Computed values

PbTeO3 (#11), [010] axis strained uniaxially by -1%
functional: r²SCAN
longest distance from Pb to its first shell of neighbours: 2.732 Å
mean transverse strain: 0.349 %

Pb2ZrTiO6 (#25), under biaxial strain of +1% in the (001) plane
functional: GGA-PBEsol
longest distance from Pb to its first shell of neighbours: 2.932 Å
strain normal to the (001) plane: -1.416 %

Sn2PbSi5 (#35), under biaxial strain of +2% in the (001) plane
functional: r²SCAN
longest distance from Pb to its first shell of neighbours: 2.785 Å
strain normal to the (001) plane: -1.670 %

PbZrO3 (#38), under biaxial strain of -3% in the (100) plane
functional: GGA-PBEsol
longest distance from Pb to its first shell of neighbours: 2.651 Å
strain normal to the (100) plane: 2.112 %

PbTiO3 (#38), under biaxial strain of -2% in the (100) plane
functional: GGA-PBE
longest distance from Pb to its first shell of neighbours: 2.629 Å
strain normal to the (100) plane: 1.536 %

PbGa2O4 (#9), under biaxial strain of -1.5% in the (001) plane
functional: GGA-PBE
longest distance from Pb to its first shell of neighbours: 2.431 Å
strain normal to the (001) plane: 1.010 %

SrPbNd4O8 (#38), under biaxial strain of +1.5% in the (010) plane
functional: GGA-PBE
longest distance from Pb to its first shell of neighbours: 2.382 Å
strain normal to the (010) plane: -0.657 %

Pb2Ti2P3F3 (#47), under biaxial strain of -3% in the (001) plane
functional: GGA-PBEsol
longest distance from Pb to its first shell of neighbours: 3.078 Å
strain normal to the (001) plane: 2.156 %